DFT results

Tb3ONSe2 (C2/m), Mg_Tb defect, atomic position 4i: 0.19, 0, 0.68 | r2SCAN with HSE06 band edges (remark: further charges may be stable; 4f levels left out) | transition level ε(−/0) measured from the VBM: 0.57 eV | transition level ε(−/0) measured down from the CBM: 2.36 eV
molybdenum(VI) oxide (Pna2_1), O_i defect | r2SCAN with HSE06 band edges (remark: further charges may be stable) | transition level ε(2−/0) measured from the VBM: 2.26 eV | transition level ε(2−/0) measured down from the CBM: 0.82 eV
LiNbO3-type zinc metagermanate, Zn_i defect | HSE (remark: further charges may be stable) | transition level ε(+/2+) measured from the VBM: 3.63 eV | transition level ε(+/2+) measured down from the CBM: 0.05 eV | transition level ε(0/+) measured from the VBM: 3.67 eV | transition level ε(0/+) measured down from the CBM: 0.01 eV
Cd2OSe (I-42d), Ce_Cd defect | HSE (remark: further charges may be stable) | transition level ε(+/2+) measured from the VBM: 0.41 eV | transition level ε(+/2+) measured down from the CBM: 0.42 eV
barium orthovanadate (R-3m), Pm_Ba defect, 6c position, (x, y, z) = (0, 0, 0.21) | HSE (remark: 4f levels left out) | transition level ε(0/+) measured from the VBM: 4.09 eV | transition level ε(0/+) measured down from the CBM: 1.30 eV | transition level ε(−/0) measured from the VBM: 4.97 eV | transition level ε(−/0) measured down from the CBM: 0.41 eV
Zn2GeSiN4 (I-4), P_Si defect | HSE | transition level ε(0/+) measured from the VBM: 3.96 eV | transition level ε(0/+) measured down from the CBM: 0.04 eV
trirutile-type magnesium tantalate, Ti_Ta defect | r2SCAN with HSE06 band edges (remark: further charges may be stable) | transition level ε(−/0) measured from the VBM: 0.61 eV | transition level ε(−/0) measured down from the CBM: 3.79 eV | transition level ε(2−/−) measured from the VBM: 3.98 eV | transition level ε(2−/−) measured down from the CBM: 0.42 eV
IGZO (P2/m), V_Ga-V_O pair, modeled as an ordered alloy | PBE0 | transition level ε(−/0) measured from the VBM: 1.50 eV
barium trimolybdate (P2_1/c), V_Ba defect | HSE | transition level ε(3+/4+) measured from the VBM: 0.28 eV | transition level ε(3+/4+) measured down from the CBM: 3.49 eV | transition level ε(2+/3+) measured from the VBM: 1.29 eV | transition level ε(2+/3+) measured down from the CBM: 2.47 eV | transition level ε(2−/2+) measured from the VBM: 1.81 eV | transition level ε(2−/2+) measured down from the CBM: 1.95 eV
cesium selenocyanate (Pnma), V_C defect | r2SCAN+rVV10 with HSE06 band edges | transition level ε(0/+) measured from the VBM: 0.64 eV | transition level ε(0/+) measured down from the CBM: 4.29 eV | transition level ε(−/0) measured from the VBM: 3.07 eV | transition level ε(−/0) measured down from the CBM: 1.86 eV | transition level ε(2−/−) measured from the VBM: 3.91 eV | transition level ε(2−/−) measured down from the CBM: 1.02 eV
NaCaSiO4H (P2_1), N_O defect, on the 2a site, fractional coordinates 0.29, 0.69, 0.29 | DD-RSH-CAM (remark: further charges may be stable) | transition level ε(−/0) measured from the VBM: 4.15 eV | transition level ε(−/0) measured down from the CBM: 4.62 eV
Cu2CdSnSe3S (Cm), F on S's site | HSE | transition level ε(0/+) measured from the VBM: 0.74 eV | transition level ε(0/+) measured down from the CBM: 0.00 eV